Computed values

Task: estimate the PBE+D3(BJ) result for trigonal In3GaTe2Se2 in P3m1, No. 156 ((0001) biaxial strain, ε = -0.8%).
Answer: cell parameter a 4.087 Å, length of lattice vector c 16.82 Å, mass density 5.646 g/cc, mean NN distance 2.704 Å, d_min(In–first shell) 2.635 Å and longest center-to-vertex distance in the In coordination polyhedron 2.811 Å

Q: What does DFT-r2SCAN give for D022 NbPd3 ((100) biaxial strain, ε = +2.4%)?
A: The mean density of states in a window of roughly ±0.2 eV centred on EF is 0.461 states/eV per atom, the average Fermi velocity is 4.718 10⁵ m/s, the strain energy per atom is 11.67 meV/atom and the avg. in-plane stress (+ = tension) is 4.828 GPa.

Q: What does PET-OMat-S (machine-learned potential) give for delafossite PdCoO2 in R-3m, No. 166?
A: The V/N is 10.5 Å3/atom.

Q: What does DFT-PBEsol give for hcp Os ((11-20) biaxial strain, ε = +1%) (remark: without LO-TO splitting)?
A: The highest-frequency Γ mode without LO–TO splitting is 211 cm⁻¹.

Q: What does PBE+U give for GeZr2O6 in C222 (remark: without LO-TO splitting)?
A: The highest-frequency Γ mode without LO–TO splitting is 946 cm⁻¹.

Q: What does DFT-PBE give for tetragonal MgSn3O4 in P4/mmm, No. 123?
A: The calculated band gap is 0.00 eV.

Q: What does DFT-PBE give for trigonal Cs2AuMnCl6 in P-3m1, No. 164 (at 4 gigapascals)?
A: The calculated band gap is 0.00 eV.

Q: What does DFT-PBEsol give for hexagonal HgZnS2 in P6_3mc, No. 186 (shear strain of +4.5% between the [1-100] and [0001] directions)?
A: The calculated minimum direct band gap is 0.376 eV.